Simulation summary

1. Sr3ZnPtO6 (R-3c): the Bethe-Salpeter equation for an X-ray absorption spectrum (on r2SCAN's bands) X-ray absorption cross section at the first maximum of the oxygen K edge from the Bethe–Salpeter equation 2.08 Mb
2. Hf6CoN4 (No. 63): r2SCAN+rVV10, for the best-conducting or the mean polarisation (remark: above a zero of ε1 at 3.46 eV that is too damped to count) energy of the first plasmon for the polarisation of highest conductivity or averaged over polarisations 19.01 eV